First-principles data

1. Ag7Ni2 [I4/mmm]: r2SCAN meta-GGA volume 16 Å³/atom
2. CaAg2C2O6 [#147]: rev-vdW-DF2 heat of formation -1.5 eV per atom